Calculated properties

1. NHNH on Ru(0001) with 9.8 preadsorbed F atoms per nm², cell cross-section 1.02 nm^2: rev-vdW-DF2 shortest N–Ru bond length between adsorbate and surface 2.08 angstrom, d(N–H) in the adsorbate 1.04 angstrom, intramolecular N–N bond length of the adsorbed species 1.34 angstrom